Computed values

(101) tetragonal Al2Rh3W surface (space group P4/mmm, tetragonal), film 11.0 angstroms in thickness by r²SCAN → mean NN distance 2.525 angstrom, vertical distance between the film's topmost and bottommost nuclei 10.11 angstrom, minimum nearest-neighbour distance 2.450 angstrom
tetragonal Ga4Au3IrLa2 (space group P-4m2, tetragonal) by HSE → average DOS within approximately ±0.4 eV of the Fermi level 0.429 states/eV per atom
cinnabar HgTe, Sc-on-Hg substitution, 1 in 12 by HSE → calculated HOMO-LUMO energy gap ΔE_HL 0.000 eV
tetragonal ordered In0.25Ga0.25Al0.5P (space group I-42m, tetragonal) by GGA-PBEsol → volume 21.5 Å³ per atom
Ti2PtAl3 (space group Cmmm), (010) surface, 12.0 Å film by r²SCAN → average DOS within approximately ±0.2 eV of the Fermi level 0.738 states/eV per atom
Fe2CoPt3 (space group Cmmm), (010) surface, 11.4 Å film by r²SCAN → average DOS within approximately ±0.2 eV of the Fermi level 0.632 states/eV per atom, spin polarization around the Fermi energy -52.29 %, largest on-site spin moment 3.420 μ_B
tetragonal In2AgNaTe4 (space group I-4, tetragonal), Cd incorporated on the Ag sublattice (Cd_Ag), 1/4 substitution by PET-OMAD-S (machine-learned potential) → substitution energy E_sub -0.41 eV
monoclinic ordered Cd0.4Zn0.6S0.2Se0.8 (space group C2, monoclinic), Mg incorporated on the Zn sublattice (Mg_Zn) (next to 1 S and 3 Se), 1/9 substitution by HSE → calculated largest spacing between adjacent energy levels near the Fermi level 2.118 eV, calculated HOMO-LUMO energy gap ΔE_HL 2.118 eV
orthorhombic NiPt6Fe5 (space group Cmmm, orthorhombic), neutral Fe vacancy defect (Vac_Fe) (site 1 of 3), 36-atom supercell, referenced to the pure elements by MACE-MPA-0 (machine-learned potential) → formation energy 1.44 eV
monoclinic ordered In0.75Al0.25P0.75As0.25 (space group Cm, monoclinic), neutral F interstitial defect (F_i), 32-atom supercell, referenced to the pure elements by LDA (remark: doubtful: it includes the strain energy of another functional's geometry) → formation energy -2.84 eV
rhombohedral Cu4Pt3 (space group R3, rhombohedral), neutral B interstitial defect (B_i), supercell size: 28 atoms, chemical potential limit: Pt-rich by HSE (remark: doubtful: it includes the strain energy of another functional's geometry) → formation energy 0.23 eV
monoclinic Ru2Ni2W (space group C2/m, monoclinic) by PET-OMat-S (machine-learned potential) → polycrystalline shear modulus in the Voigt-Reuss-Hill approximation 110.8 GPa, polycrystalline Young's modulus (Hill) 290.5 GPa, highest zone-center phonon frequency of the computed cell 225.7 1/cm, formation energy referenced to the I4/m phases of WNi4 and WRu4 36.34 meV atom⁻¹, polycrystalline Poisson's ratio ν (Hill average) 0.311, polycrystalline longitudinal sound velocity 5.624 km s⁻¹
V2WSi2 (space group P4/mbm), Ge substituting for Si, 1 in 12 by HISS → average DOS within approximately ±0.4 eV of the Fermi level 0.401 states/eV per atom
Ga2Al5P4As3 (space group R3m) by r²SCAN → unit-cell parameter a 3.932 angstrom, lattice constant c 67.35 angstrom
tetragonal ZrTiCN (space group P4mm, tetragonal) by WC → average DOS within approximately ±0.4 eV of the Fermi level 0.264 states/eV per atom
triclinic RhMn2Se4 (space group P1, triclinic), neutral H interstitial defect (H_i), 35-site supercell by r²SCAN → largest host-atom relaxation distance 0.176 angstrom